First-principles data

compound & space group & functional & principal EFG component V_zz at the Si site [×10²¹ V/m²] \\
\hline
Ir4Y2Ge3Si & P-4m2 & r²SCAN & -1.52 \\